Task: estimate the r²SCAN result for the (10-11) surface of SrMg2F6 (space group P-31m).
Answer: surface energy per unit area 0.61 J/m^2

Task: estimate the r²SCAN result for Li2HgSiTe4 (space group I-42m).
Answer: formation energy from the elements -0.54 eV/atom

Task: estimate the HSE06 result for KCu2TaS4 (space group Ama2).
Answer: calculated min. direct gap 3.07 eV

Task: estimate the r²SCAN result for MnFeB3 (space group Cmcm).
Answer: average volume per atom 7.9 A^3/atom

Q: What does r²SCAN give for perovskite gadolinium scandate?
A: The crystallographic density D_x is 6.64 g/cm³, the E_hull (compound itself excluded from the hull) is -6 meV/atom and the cohesion energy is 7.11 eV/atom.
Experiment gives GdScO3 (Pnma) a density of 6.638 g/cm³ (perovskite, from unit-cell volume).

Task: estimate the an optimally tuned hybrid with spin-orbit coupling result for SrScIO6 (space group P-31c).
Answer: calculated energy band gap 5.86 eV

Q: What does r²SCAN give for MgMnSe2 (space group R-3m)?
A: The average volume per atom is 20.4 A^3/atom.

Q: What does DD-r²SCANH with spin-orbit coupling give for Ca2Zr3O8 (space group C2/m)?
A: The offset of the lowest direct gap above the band gap computed with DD-r²SCANH is 0.11 eV.

Task: estimate the r²SCAN result for AuInSe2 (space group I-42m).
Answer: crystallographic density D_x 6.74 g/cm³, E_hull (compound itself excluded from the hull) -9 meV/atom and cohesion energy 3.19 eV/atom

Task: estimate the derived from Berry phases for the Born charges (r²SCAN+U) result for ZnV2O4 (space group I4_1/a).
Answer: maximum principal value of the vanadium Born effective charge tensor 4.80 e

Q: What does HSE06 give for Li2Zn3Ti6O16 (space group P21)?
A: The highest Γ-point phonon frequency without LO–TO splitting (HSE06) is 763 cm^-1, the integrated molar absorption coefficient of the strongest IR line at the HSE06 level is 1930 km/mol per formula unit, the total IR intensity per unit volume (HSE06) is 106.06 km/mol per Å³ and the HSE06 IR intensity ratio I_max/ΣI is 6 %.

Q: What does HSE06 give for Li2SnGeS4 (space group Cm)?
A: The calculated min. direct gap is 2.85 eV.